According to BLYP, Pd7AgCuSn3 (Imm2) has a computed band gap of 0.00 eV. At the rev-vdW-DF2 level, C12H12S4 (P21/c) shows a computed band gap of 1.36 eV.